At the Meep, on r²SCAN level, Sc$_{5}$MgOs$_{4}$ [R-3m, #166] shows a wire-grid ER (365 nm) of 39.3 dB and a transmittance of the wire-grid polarizer at 365 nm of 63 %.

At the Meep, on r²SCAN level, Sc$_{4}$MgHfOs$_{4}$ [P4/m, #83] shows a wire-grid ER (365 nm) of 41.7 dB and a transmittance of the wire-grid polarizer at 365 nm of 62 %.